crystal	case	method	remark	result
the aqueous oxidation of the Si-H bond of SiH3-H by HO2⁻	3 further explicit waters, etchant at 1 mol/L, multistep oxidation	ωB97M-V/SMD//B3LYP-D4	this method missed its lab check; the change with temperature is unreliable	Gibbs energy barrier at 80 °C (largest rise from the reactants or any minimum reached first) 90.0 kJ/mol; log10 of the Eyring rate per bond in s⁻¹ (80 °C, 1 mol/L of etchant) -0.4
the aqueous cleavage of the Si-O bond of Si(OH)3-OSi(OH)3 (a cluster model of SiO2) by HF2⁻	2 further explicit waters, etchant at 1 mol/L, associative path	ωB97M-V/SMD//B3LYP-D4	this method missed its lab check; the change with temperature is unreliable	Gibbs energy barrier at 80 °C (largest rise from the reactants or any minimum reached first) 43.9 kJ/mol; log10 of the Eyring rate per bond in s⁻¹ (80 °C, 1 mol/L of etchant) 6.4
the aqueous cleavage of the Si-O bond of Si(OSiH3)(OH)F-OSiH3 (a cluster model of SiO2) by H3PO4	3 further explicit waters, etchant at 1 mol/L, associative path	ωB97M-V/SMD//B3LYP-D4	this method missed its lab check; the change with temperature is unreliable	Gibbs energy barrier at 80 °C (largest rise from the reactants or any minimum reached first) 66.8 kJ/mol; log10 of the Eyring rate per bond in s⁻¹ (80 °C, 1 mol/L of etchant) 3.0; Gibbs energy barrier at 160 °C (largest rise from the reactants or any minimum reached first) 85.6 kJ/mol; log10 of the Eyring rate per bond in s⁻¹ (160 °C, 1 mol/L of etchant) 2.6
reaction of the OH⁻ anion with GeH3–SiH3 (model compound for SiGe) that cleaves the Ge–Si linkage in water	microsolvated by 3 additional H2O, c(etchant) = 1 mol/L, direct path without an adduct	ωB97M-V/SMD//B3LYP-D4	this method missed its lab check; the change with temperature is unreliable; ωB97M-V's barriers for Ge and SiGe are far above those from measured etch rates	Gibbs energy barrier at 80 °C (largest rise from the reactants or any minimum reached first) 121.4 kJ/mol; log10 of the Eyring rate per bond in s⁻¹ (80 °C, 1 mol/L of etchant) -5.1
acidic Al–As hydrolysis (cluster: AlCl2(H2O)-AsH2, model for: AlAs, etchant: aq. H3O⁺)	explicit solvation by 3 extra waters, 1 molar etchant, hydrolytic mechanism	ωB97M-V/SMD//B3LYP-D4	this method missed its lab check; the change with temperature is unreliable; the metal has fewer neighbors than in many solids, so may react far more easily than its film; the metal may hold too few waters; ωB97M-V's barriers on metals are below measured ones	Gibbs energy barrier at 80 °C (largest rise from the reactants or any minimum reached first) 56.7 kJ/mol; log10 of the Eyring rate per bond in s⁻¹ (80 °C, 1 mol/L of etchant) 4.5; Gibbs energy barrier at 160 °C (largest rise from the reactants or any minimum reached first) 73.1 kJ/mol; log10 of the Eyring rate per bond in s⁻¹ (160 °C, 1 mol/L of etchant) 4.1
F⁻-induced Sn–O bond scission in the SnO2 model cluster Sn(OH)2F-OSn(OH)3 in water	with 3 extra explicit water molecules and 1 M etchant, route where the new group first attaches to the metal	ωB97M-V/SMD//B3LYP-D4	this method missed its lab check; the change with temperature is unreliable; the metal has fewer neighbors than in many solids, so may react far more easily than its film; the metal may hold too few waters; ωB97M-V's barriers on metals are below measured ones; forms with a further bridge, which can be much lower, were left out	Gibbs energy barrier at 80 °C (largest rise from the reactants or any minimum reached first) 52.1 kJ/mol; log10 of the Eyring rate per bond in s⁻¹ (80 °C, 1 mol/L of etchant) 5.2
reaction of the OH⁻ anion with Ge(SiH3)F2–SiH3 (model compound for SiGe) that cleaves the Ge–Si linkage in water	associative pathway, 3 additional explicit waters, etchant concentration 1 mol/L	ωB97M-V/SMD//B3LYP-D4	this method missed its lab check; the change with temperature is unreliable; ωB97M-V's barriers for Ge and SiGe are far above those from measured etch rates	Gibbs energy barrier at 80 °C (largest rise from the reactants or any minimum reached first) 118.6 kJ/mol; log10 of the Eyring rate per bond in s⁻¹ (80 °C, 1 mol/L of etchant) -4.7
H3PO4-mediated Ge–O bond scission in the GeO2 model cluster GeCl3-OGeH3 in water	associative pathway, 3 additional explicit waters, etchant concentration 1 mol/L	ωB97M-V/SMD//B3LYP-D4	this method missed its lab check; the change with temperature is unreliable	Gibbs energy barrier at 80 °C (largest rise from the reactants or any minimum reached first) 70.4 kJ/mol; log10 of the Eyring rate per bond in s⁻¹ (80 °C, 1 mol/L of etchant) 2.4; Gibbs energy barrier at 160 °C (largest rise from the reactants or any minimum reached first) 88.7 kJ/mol; log10 of the Eyring rate per bond in s⁻¹ (160 °C, 1 mol/L of etchant) 2.3